formula  system  functional  remark  effective coordination number of O  mean bond length of O [Å]
(Al, Si)-codoped HfO₂ in the antipolar Pbca structure (12.5% and 6.25% cation substitution, respectively, with compensating vacancies at 3.12% of O sites)  stress-free, one quasi-random Hf26Al4Si2O62 cell  r2SCAN+rVV10  -  3.0  2.034
antipolar orthorhombic (Pbca) Hf₀.₅Zr₀.₅O₂ doped with 12.5 cat.% Ce  clamped to the polar phase's (001) plane at +2% biaxial strain, in its own lowest orientation, one quasi-random Hf14Zr14Ce4O64 cell  r2SCAN+rVV10  -  3.4  2.169
Y+V co-substituted HfO₂ with the tetragonal P42/nmc structure (cation-site fractions: 6.25% Y, 6.25% V)  stress-free, one quasi-random Hf28Y2V2O64 cell  r2SCAN+rVV10  the tetragonal cell is distorted, and is tetragonal only on average  3.0  2.086
m-phase HfO₂ (P21/c) containing calcium at 6.25% and niobium at 12.5% of all cations  stress-free, one quasi-random Hf26Nb4Ca2O64 cell  r2SCAN+rVV10  -  3.3  2.116
Hf₀.₇₅Zr₀.₂₅O₂ in the orthorhombic Pbcn structure with 6.25% La on the cation sublattice and 1.56% charge-compensating vacancies on the O sublattice  stress-free, one quasi-random Hf23Zr7La2O63 cell  r2SCAN+rVV10  -  2.8  2.090
Pca2₁ ZrO₂ with Al on 3.12% and V on 3.12% of the cation sites  stress-free, one quasi-random Zr30AlVO64 cell  r2SCAN+rVV10  -  3.2  2.113
polar Pca2₁ phase of Hf₀.₂₅Zr₀.₇₅O₂ with 12.5 cat.% Sc and compensating vacancies on 3.12% of O sites  stress-free, one quasi-random Zr21Hf7Sc4O62 cell  r2SCAN+rVV10  -  3.4  2.136
HfO₂ in the antipolar Pbca structure, dual-substituted on the cation sublattice with 9.38% Ga and 9.38% P  stress-free, one quasi-random Hf26Ga3P3O64 cell  r2SCAN+rVV10  -  2.8  2.000
layered hexagonal (held flat) ZnO with Na on 4.17% of the cation sites and Ga on 4.17% of the cation sites  stress-free, one quasi-random Zn44Na2Ga2O48 cell  r2SCAN+rVV10  -  4.4  2.023
polar orthorhombic (Pca21) Hf0.25Zr0.75O2 with Si on 6.25% of the cation sites  stress-free, one quasi-random Zr23Hf7Si2O64 cell  r2SCAN+rVV10  a more distorted form of the stress-free polar phase is lower  3.1  2.087
tetragonal P42/nmc Hf₀.₅Zr₀.₅O₂ with Pr substituting 18.8% of the cation sites and charge-compensating vacancies on 4.69% of the O sites  stress-free, one quasi-random Hf13Zr13Pr6O61 cell  r2SCAN+rVV10  the tetragonal cell is distorted, and is tetragonal only on average; nearer to cubic than to tetragonal  3.3  2.167